Q: What does PBE0@PBE give for a 2D slab of GaSBr?
A: The computed direct gap Eg,dir is 3.173 eV.

Q: What does CHGNet 0.3.0 (machine-learned potential) give for BaZrNi10 (space group P6/mmm) (-2% biaxial strain in the (0001) plane)?
A: The E_strain is 8.557 meV atom⁻¹ and the average in-plane stress (tensile positive) is -5.240 GPa.

Task: estimate the PET-OMat-S (machine-learned potential) result for a sheet of MoSe2.
Answer: average in-plane Young's modulus Y2D 91.83 N/m

Q: What does Tersoff (force field) give for zinc-blende SiGe (space group F-43m) (-2.25% biaxial strain in the (001) plane)?
A: The E_strain is 10.63 meV atom⁻¹ and the average in-plane stress (tensile positive) is -3.621 GPa.

Q: What does PET-OMAD-S (machine-learned potential) give for AgCu3Ru2S6 (space group C2/m)?
A: The heat of formation is -0.12 eV atom⁻¹.

Task: estimate the LDA result for Zr3CN (space group R3c).
Answer: density of states within about 0.2 eV of the Fermi energy 0.745 states/eV per atom

Q: What does vdW-DF-C09 give for Mg3Hf2O7 (space group Cmc2_1) (+4.5% biaxial strain in the (001) plane)?
A: The effective mass of electrons is 0.40 m₀.

Task: estimate the r²SCAN result for AgIn (space group C2/m) (+1.5% biaxial strain in the (001) plane).
Answer: distance from indium to the furthest atom in its first coordination sphere 3.148 angstrom and relative change in the (001) interplanar spacing -1.283 %

Task: estimate the MS2 result for ZnSnO2 (space group P4mm).
Answer: effective mass of electrons 0.30 m₀

Q: What does r²SCAN give for Pd2SiGe (space group P21) (-3% uniaxial strain along [010]) (remark: doubtful: it relaxed to a cell whose proportions differ from the given one's by over 8%)?
A: The density of states within about 0.2 eV of the Fermi energy is 0.264 states/eV per atom, the E_strain is 7.729 meV atom⁻¹ and the uniaxial stress (+ tensile, − compressive) is -4.975 GPa.

Q: What does MACE-MPA-0 (machine-learned potential) give for La2TiFeO6 (space group Amm2) (remark: without LO-TO splitting)?
A: The highest phonon wavenumber at q = 0 (without LO–TO splitting) is 718 cm-1.

Q: What does SCAN give for HfZrGe2O8 (space group C222) (remark: doubtful: it includes the strain energy of another functional's geometry)?
A: The heat of formation is -2.74 eV atom⁻¹.